First-principles data

hybrid DFT (HSE06) run on InTaO3F2 (space group Pmma) finished: computed band gap = 3.6 eV
DFT (PBEsol) run on Os6ReV (space group P-6m2, #187) finished: computed band gap = 0.0 eV
DFT (r2SCAN) run on Si5As3H3 (space group P63, #173) finished: computed band gap = 2.5 eV
DD-r2SCANH run on VO2F (space group Cc, #9) finished: computed band gap = 4.2 eV